Computed values

BaGa₂Ge₂O₈ [P2₁/c], K dopant on a Ba site (K_Ba) by hybrid DFT (HSE06) (remark: further charges may be stable) → charge-state transition level (0/−) referenced to the VBM 0.84 eV, charge-state transition level (0/−) under the CBM 4.48 eV
ZrNiSb [Pnma] by DFT (r2SCAN) → Fermi-level DOS including spin-orbit effects 0.48 per eV per atom
(011̄) AuPS₄ surface [P1̄], outermost layer S, subsurface S and S by r²SCAN+rVV10 → outward relaxation of surface S atoms relative to the slab center 0.01 Å
MgZn3S4 [I-42m], interstitial Zn by r²SCAN with HSE06 band edges → unpaired electron number in the q = +2 state 0.00, unpaired electron number in the q = +1 state 1, unpaired electron number in the q = 0 state 0.00